Computed values

cubic copper (Cu) in Fm-3m, substitutional-interstitial Si-N pair (Si on the Cu site), supercell with 108 lattice sites by RPBE on rescaled r2SCAN geometries (remark: not checked against measurements) => binding energy (of the most stable configuration found, positive if they attract) 0.508 eV
single Mo atom adsorbed at a close-packed step of Ir(100) by r2SCAN+rVV10 (remark: this method missed its lab check on metal adatoms) => adsorption energy at the step's foot, from the free atom (negative if bound) -6.489 eV
aqueous conversion of [Co(C3H5O3)(H2O)5]⁺ (octahedral, quartet, ligand bound by 1 carboxyl O, protonated at alcohol O) to [Co(C3H5O3)(H2O)3]⁺ (trigonal bipyramidal, quartet, ligand bound by 1 alcohol OH and 1 carboxyl O, protonated at coordinated alcohol O), balanced by liquid water; ligand, in any protonation state: L-lactate by r2SCAN-D4/SMD//B3LYP-D4 with no outer waters (remark: not checked against measurements) => standard Gibbs energy change at 25 °C 10.9 kJ/mol
H interstitial in amorphous In-Ga-Zn-O (In:Ga:Zn = 1:3:6), 154-atom model no. 3 by DD-PBE0 (remark: a learned potential made the glass; not checked against measurements) => transition level below conduction band (+1/-1, between each charge's most stable site, counting only the hydride at -1) -0.10 eV, transition level below conduction band (+1/-1, between each charge's most stable site) -0.10 eV
normal spinel magnesium aluminum oxide, C atom occupying a Mg lattice site by DD-RSH-CAM (remark: the host's gap may be too wide) => transition level above valence band (+2/0) 6.11 eV, transition level below conduction band (+2/0) 3.12 eV, transition level above valence band (0/-1) 6.68 eV, transition level below conduction band (0/-1) 2.55 eV, transition level above valence band (-1/-2) 7.11 eV, transition level below conduction band (-1/-2) 2.13 eV
OH-covered amorphous SiO2 (4.1 nm⁻²), etch step (*O)3Si(OH) + HCl(g) → (*O)3SiCl + H2O(g) (HCl replacing OH), Si site with initial Si–O bond lengths of 1.60, 1.63, 1.64 and 1.64 Å, cell area 1.45 nm² by r2SCAN+rVV10 (remark: not checked against measurements; one patch of a glass that a learned potential made; one site of one small amorphous model; the surface is metastable, as it has a lower form) => adsorption energy before reaction (negative if bound) -0.39 eV, reaction energy (from the separated reactants to the separated products) 0.25 eV, reaction energy (from the separated reactants to the separated products, at the best site found) 0.19 eV, reaction energy (from the separated reactants to the adsorbed products, before desorption) 0.00 eV, desorption energy of the gaseous product 0.24 eV
6.25 cat.% Y + 3.12 cat.% Ge co-doped tetragonal ZrO2 (P42/nmc) with compensating O vacancies on 1.56% of O sites, zero external stress, random alloy modelled by one Zr29Y2GeO63 SQS by DFT-LDA (remark: not checked against measurements) => mean optical permittivity 5.45
slab model of the orthorhombic Pca21 Hf0.5Zr0.5O2 (001) surface (free-standing, 6 cation layers), alternating hafnium and zirconium planes, polar c axis, 3 H2O taken up for every 26 Å² of each face, faces designated by the polarization as cut by r2SCAN+rVV10 (remark: not checked against measurements; the film left that phase as it relaxed, and what it became depends on the search) => mean bond length of O bound to 4 cations (at the polarization's negative face) 2.23 Å, mean Bader charge of O bound to 4 cations (at the polarization's negative face) -1.33 e, mean bond length of OH bound to 2 cations (at the polarization's negative face) 2.21 Å, mean Bader charge of OH bound to 2 cations (at the polarization's negative face) -0.68 e, mean Bader charge of H2O bound to no cations (at the polarization's negative face) -0.01 e
beta-trisilicon tetranitride, defect pair of an interstitial O atom and an interstitial O atom, lowest-energy configuration for each charge state by r2SCAN meta-GGA (remark: not checked against measurements) => lowest principal value of the elastic dipole (positive if it expands the crystal) (charge -2, Fermi level at the valence band top) 7.3 eV, middle principal value of the elastic dipole (positive if it expands the crystal) (charge -2, Fermi level at the valence band top) 15.5 eV, highest principal value of the elastic dipole (positive if it expands the crystal) (charge -2, Fermi level at the valence band top) 34.2 eV
molybdenite (molybdenum(IV) sulfide) in P63/mmc, defect pair of an O atom occupying a S lattice site and a Cl atom occupying a S lattice site, 2H polytype, at the measured lattice, charge +1, atom: Mo with 1 O at 2.05 Å, 4 S at 2.39 Å and 1 Cl at 2.48 Å, 2.1 Å from the defect by PBEsol ΔSCF on r2SCAN geometries (remark: such values missed their lab check, which had only other elements) => core-level Mo 3d binding-energy shift (relative to the perfect crystal) 0.81 eV
dissociative electron capture by gaseous RuH(CO) to form the RuH⁻ anion and neutral CO by B2GP-PLYP-D3(BJ)//ωB97X-D3(BJ) (remark: not checked against measurements) => thermochemical threshold energy at 0 K 1.86 eV
substitutional fluorine impurity (F_O) in amorphous In-Ga-Zn-O of composition In:Ga:Zn = 1:1:4, charge +1, as a fluoride ion, with F bonded to Zn at 2.07 Å, Zn at 2.07 Å, Zn at 2.15 Å, In at 2.37 Å by r2SCAN meta-GGA (remark: a learned potential made the glass) => highest harmonic wavenumber of the defect's atoms, with the host held 378 cm-1, Bader charge of that F -0.80 e
gas-phase unimolecular decomposition of the OsS2 cation to OsS + S⁺ by ωB97M-V//ωB97X-D3(BJ) (remark: not checked against measurements) => dissociation energy at 0 K 6.30 eV
amorphous HfO2 between Ti3AlC(001) electrodes, O atom (bonded to 3 Hf at 2.04 to 2.19 Å and 1 Ti at 2.08 Å; 2.1 Å into the amorphous HfO2 from the electrode's outer plane) in a stack by r2SCAN ΔSCF (remark: atoms' shifts narrowly missed their lab check; one small model of the interface; the stack's own moments are left out; the shift's zero is unsure by a few tenths of an eV) => core-level O 1s binding-energy shift (relative to the mean line 3 to 5.5 Å from the metal in the amorphous HfO2) 0.10 eV
hydroxylated monoclinic HfO2(-111) surface (2.3 terminal OH/nm², 2.3 bridging OH/nm²), O atom (bonded to C and Hf, and to Hf of the surface; one of 2 alike) of intact adsorbed Hf(OMe)4, coverage 0.76 × 10¹⁴ cm⁻² by r2SCAN ΔSCF on r2SCAN+rVV10 geometries (remark: its lab check passed, but had no case like this; a bond of the surface opens) => core-level O 1s binding energy (from the vacuum level of the adsorbate-free surface, calibrated to one measured line) 536.50 eV, core-level O 1s binding-energy shift (relative to the substrate's own line) 1.29 eV, initial-state part of the O 1s shift (relative to the substrate's own line) 0.45 eV, final-state (screening) part of the O 1s shift (relative to the substrate's own line) 0.84 eV
TiN(111) with a full monolayer of O at the next-layer N lattice sites and 1/3 ML H bonded to O, reaction O-H* + MoOF4 → O-MoOF3* + HF, surface cell area 0.93 nm² by optB88-vdW//r2SCAN+rVV10 (remark: r2SCAN+rVV10 missed its lab check on barriers; crowded by its periodic images; the adsorbed molecule is an ion) => activation barrier (from the adsorbed state) 0.42 eV